the reaction cyclo[CCCCHCH]* → CCHCHCC* on Ru(10-15) was studied in rev-vdW-DF2 (remark: this method missed its lab check), where its activation barrier from the adsorbed reactant equals 0.18 eV.

Within optB88-vdW//rev-vdW-DF2, the H-transfer step from adsorbed CHCCHCHCCH to the Mo(111) surface, CHCCHCHCCH* → CHCCHCHCC* + H* (remark: the same calculation in rev-vdW-DF2 missed its lab check) is found to have an activation barrier from the adsorbed reactant of 0.59 eV and an energy of the transition state relative to the gas-phase reactant of -6.22 eV.